trigonal ordered Ta0.5Nb0.5C in P-3m1, trigonal was studied in PET-OMAD-S (machine-learned potential), where its elastic constant C44 equals 155.1 GPa, its Poisson's ratio (Hill average) equals 0.261, its longitudinal speed of sound in a polycrystal equals 6.815 km/s, its transverse speed of sound in a polycrystal equals 3.877 km/s and its elastic Debye temperature equals 570.3 K. Ga4BAs2Sb3 in R3m was studied in PET-MAD-S 1.6 (machine-learned potential), where its elastic constant C44 equals 35.48 GPa. Within PET-MAD-S 1.6 (machine-learned potential), rhombohedral MgPbSSe in R3m, rhombohedral is found to have an elastic constant C44 of 38.34 GPa. La2FeAlO6 in P4/mmm was studied in CHGNet 0.3.0 (machine-learned potential), where its elastic constant C44 equals 81.12 GPa, its Poisson's ratio (Hill average) equals 0.299, its longitudinal speed of sound in a polycrystal equals 6.557 km/s, its transverse speed of sound in a polycrystal equals 3.510 km/s and its elastic Debye temperature equals 514.6 K. Within MACE-MPA-0 (machine-learned potential), trigonal ordered Hg0.75Zn0.25S0.5Se0.5 in P3m1, trigonal is found to have an elastic constant C44 of 11.85 GPa, a Poisson's ratio (Hill average) of 0.366, a longitudinal speed of sound in a polycrystal of 2.989 km/s, a transverse speed of sound in a polycrystal of 1.374 km/s and an elastic Debye temperature of 153.5 K. HfSnSi2O8 in I-4m2 was studied in SevenNet-0 (machine-learned potential), where its elastic constant C44 equals 83.76 GPa, its Poisson's ratio (Hill average) equals 0.304, its longitudinal speed of sound in a polycrystal equals 7.338 km/s, its transverse speed of sound in a polycrystal equals 3.894 km/s and its elastic Debye temperature equals 581.5 K. Within PET-MAD-S 1.6+D3(BJ) (machine-learned potential), rhombohedral ordered Ga0.25Al0.75As0.75Sb0.25 in R3m, rhombohedral is found to have an elastic constant C44 of 32.04 GPa, a Poisson's ratio (Hill average) of 0.264, a Vickers hardness (empirical estimate) of 5.397 GPa, a longitudinal speed of sound in a polycrystal of 5.104 km/s, a transverse speed of sound in a polycrystal of 2.889 km/s and an elastic Debye temperature of 331.1 K. Within PET-OMat-S (machine-learned potential), YGaAl2N4 in P3m1 is found to have an elastic constant C44 of 8.91 GPa.